Formula & System & Functional & Remark & ¹⁷O QCC (C_Q) [MHz] \\
\hline
amorphous-phase InGaZnO4 & O atom (bonded to 3 Zn; to 4 Zn without the defect; 1.76 Å from the defect) at interstitial H (charge -1; as a hydroxyl; nearest metals Zn at 2.4 Å, Zn at 2.4 Å, Zn at 2.4 Å, Zn at 2.9 Å and Zn at 3.0 Å) & LAK on r2SCAN geometries & such values missed their lab check; a learned potential made the glass; metals trap two of the electrons, and in HSE06 such forms are almost never as stable as charge +1; includes a lasting rearrangement of the glass & 3.44 \\